Simulation summary

Formula & System & Method & Remark & IR intensity per cell with the field normal to the surface [km/mol] \\
\hline
α-cristobalite SiO₂(101) surface with 4.9 single silanol groups per nm² & band of the O-H stretch of weakly hydrogen-bonded OH bonded to Si (the higher in wavenumber of 2 such; one mode per cell) at the reacting site before the step O-HfI3* + H2O → O-HfI2(OH)* + HI (earlier: HfI4 binds at O-H and loses I as HI), supercell cross-section 1.6 nm² & rev-vdW-DF2 & not checked against measurements & 1.9 \\